First-principles data

According to HSE06+BSE, SiH<sub>4</sub> (silicon tetrahydride) (I-43m) has an E<sub>b</sub> (lowest direct exciton) of 1.988 eV, a photon energy of the first optically allowed exciton resonance of 6.355 eV and an index of refraction n at a wavelength of 589 nm accounting for electron-hole attraction of 1.728.